DFT results

When the reaction O-SiH(NMe2)2* → O-SiH(NMeCH2)* + HNMe2 (hydrogen transfer between ligands; following O-H* + SiH(NMe2)3 → O-SiH(NMe2)2* + HNMe2; the grafted Si is bonded to one O of the surface) on α-cristobalite SiO2(101) terminated by 4.9 non-geminal single silanol groups per nm² (1.63 nm² cell) is calculated with transition-state theory on ωB97M-V//r2SCAN+rVV10 with a CCSD(T) cluster correction (remark: not checked against measurements; a lower path may exist), the log10 of the rate constant of crossing the barrier in s⁻¹ (100 °C) is -23.1, the log10 of the rate constant of crossing the barrier in s⁻¹ (200 °C) is -15.6, the log10 of the rate constant of crossing the barrier in s⁻¹ (300 °C) is -10.7 and the log10 of the rate constant of crossing the barrier in s⁻¹ (400 °C) is -7.2.
We ran transition-state theory on HSE06-D3(BJ)//r2SCAN+rVV10 on the reaction SiCl2(g) + H* → SiHCl2* (insertion in a surface bond) at a surface Si atom on biaxially strained H-covered Si(001)-(2×1), ε = −3.0% (2.22 nm² cell) (remark: not checked against measurements) and found that its log10 of the rate constant of crossing the barrier in s⁻¹ (from the adsorbed state, 800 °C) is 9.3 and its log10 of the rate constant of crossing the barrier in s⁻¹ (from the adsorbed state, 1000 °C) is 9.8.
We ran transition-state theory on RPBE//r2SCAN+rVV10 on the reaction BH2* → BH* + H* (decomposition of an adsorbed fragment; the group's H moves to a surface Si atom that is three or more bonds from its site, and its B atom bonds to a surface Si atom that is two bonds from its site) at the two atoms of one dimer (Si-BH2 and Si-H) on otherwise clean Si0.5Ge0.5(001)-2×1, strained to the lattice of Si (−2.0%) (2.36 nm² cell) (remark: r2SCAN+rVV10 missed its lab check on barriers; a state with two lone dangling bonds may have a lower, spin-polarized form; one random arrangement of the alloy; the surface rearranged as it relaxed) and found that its log10 of the rate constant of crossing the barrier in s⁻¹ (400 °C) is -1.7, its log10 of the rate constant of crossing the barrier in s⁻¹ (600 °C) is 1.9, its log10 of the rate constant of crossing the barrier in s⁻¹ (800 °C) is 4.1 and its log10 of the rate constant of crossing the barrier in s⁻¹ (1000 °C) is 5.7.